First-principles data

Calculations on AgNi3Al4 (#65) with r²SCAN-L yield a volume of 13 Å^3/atom.
Calculations on SbAl3P4 (#156) with PET-OMat-S (machine-learned potential) yield a min. optical phonon freq. at Γ (imag. as negative) of 26.33 1/cm.
Calculations on Zr2PtPd (#38) with r²SCAN yield a heat of formation of -1.0 eV per atom.
Calculations on tetragonal YSi2 (uniaxial strain ∥ [100]: +1.5%) with r²SCAN (remark: without LO-TO splitting) yield a highest-frequency Γ mode without LO–TO splitting of 425 1/cm.
Calculations on NaCaMgInBr6 (R3) with GGA-PBEsol yield a volume of 30 Å^3/atom.
Calculations on ScZn3InO6 (#160) with GGA-PBEsol yield a volume of 12 Å^3/atom.
With GGA-PBEsol, we obtain for SrPtAs2O8 (#12) a heat of formation of -1.5 eV per atom.
With SevenNet-0 (machine-learned potential), we obtain for Au3Cu2 (#71) (remark: doubtful: it relaxed to a cell whose proportions differ from the given one's by over 8%) a bulk modulus of 133 GPa.